First-principles data

Crystal	Space group	Method	Result
Li5Ti2V5O12	P1	r2SCAN+U	⟨V<sub>Bader</sub>⟩(Li) 2.8 Å3; ⟨V<sub>Bader</sub>⟩(Ti) 6.9 Å3; ⟨V<sub>Bader</sub>⟩(V) 8.8 Å3; ⟨V<sub>Bader</sub>⟩(O) 12.2 Å3
MnTi<sub>6</sub>Ge<sub>2</sub>	No. 189	r2SCAN	⟨V<sub>Bader</sub>⟩(Ti) 12.2 Å3; ⟨V<sub>Bader</sub>⟩(Mn) 22.2 Å3; ⟨V<sub>Bader</sub>⟩(Ge) 24.1 Å3
Co<sub>6</sub>CaP<sub>4</sub>	No. 187	r2SCAN	⟨V<sub>Bader</sub>⟩(Ca) 10.8 Å3; ⟨V<sub>Bader</sub>⟩(Co) 10.2 Å3; ⟨V<sub>Bader</sub>⟩(P) 13.9 Å3
Ni<sub>2</sub>LaSb<sub>2</sub>	No. 12	r2SCAN	⟨V<sub>Bader</sub>⟩(La) 22.8 Å3; ⟨V<sub>Bader</sub>⟩(Ni) 14.9 Å3; ⟨V<sub>Bader</sub>⟩(Sb) 25.2 Å3
Pt<sub>2</sub>NbTi<sub>5</sub>	No. 115	r2SCAN	⟨V<sub>Bader</sub>⟩(Ti) 11.6 Å3; ⟨V<sub>Bader</sub>⟩(Nb) 17.3 Å3; ⟨V<sub>Bader</sub>⟩(Pt) 26.9 Å3
AlSrSi<sub>2</sub>	No. 62	r2SCAN	⟨V<sub>Bader</sub>⟩(Sr) 19.5 Å3; ⟨V<sub>Bader</sub>⟩(Al) 8.9 Å3; ⟨V<sub>Bader</sub>⟩(Si) 29.6 Å3
RuMn<sub>3</sub>Ta<sub>4</sub>	No. 47	r2SCAN	⟨V<sub>Bader</sub>⟩(Ta) 14.2 Å3; ⟨V<sub>Bader</sub>⟩(Mn) 13.7 Å3; ⟨V<sub>Bader</sub>⟩(Ru) 18.2 Å3
RhRu<sub>5</sub>	No. 8	r2SCAN	⟨V<sub>Bader</sub>⟩(Ru) 13.5 Å3; ⟨V<sub>Bader</sub>⟩(Rh) 13.8 Å3
Cu<sub>3</sub>P<sub>2</sub>S<sub>8</sub>	No. 164	r2SCAN+rVV10	⟨V<sub>Bader</sub>⟩(Cu) 11.2 Å3; ⟨V<sub>Bader</sub>⟩(P) 10.0 Å3; ⟨V<sub>Bader</sub>⟩(S) 27.1 Å3
cobalt digermanide	No. 12	r2SCAN	⟨V<sub>Bader</sub>⟩(Co) 11.9 Å3; ⟨V<sub>Bader</sub>⟩(Ge) 15.4 Å3
Ba2OTe	Cmcm	r2SCAN+rVV10	⟨V<sub>Bader</sub>⟩(Ba) 29.0 Å3; ⟨V<sub>Bader</sub>⟩(O) 20.1 Å3; ⟨V<sub>Bader</sub>⟩(Te) 54.5 Å3
Cs4MnCl6	Cc	r2SCAN+U+rVV10	⟨V<sub>Bader</sub>⟩(Cs) 38.5 Å3; ⟨V<sub>Bader</sub>⟩(Mn) 13.3 Å3; ⟨V<sub>Bader</sub>⟩(Cl) 36.2 Å3
CrKF<sub>4</sub>	No. 63	r2SCAN+U	⟨V<sub>Bader</sub>⟩(K) 19.2 Å3; ⟨V<sub>Bader</sub>⟩(Cr) 7.5 Å3; ⟨V<sub>Bader</sub>⟩(F) 14.9 Å3
TiRb<sub>2</sub>Si<sub>6</sub>O<sub>15</sub>	No. 9	r2SCAN	⟨V<sub>Bader</sub>⟩(Rb) 27.6 Å3; ⟨V<sub>Bader</sub>⟩(Ti) 6.7 Å3; ⟨V<sub>Bader</sub>⟩(Si) 2.7 Å3; ⟨V<sub>Bader</sub>⟩(O) 17.3 Å3
La2RhZn4Ga3	P-4m2	r2SCAN	⟨V<sub>Bader</sub>⟩(La) 22.6 Å3; ⟨V<sub>Bader</sub>⟩(Rh) 21.5 Å3; ⟨V<sub>Bader</sub>⟩(Zn) 16.6 Å3; ⟨V<sub>Bader</sub>⟩(Ga) 19.7 Å3
Al<sub>2</sub>Co<sub>3</sub>Mg	No. 123	r2SCAN	⟨V<sub>Bader</sub>⟩(Mg) 5.1 Å3; ⟨V<sub>Bader</sub>⟩(Co) 18.8 Å3; ⟨V<sub>Bader</sub>⟩(Al) 5.3 Å3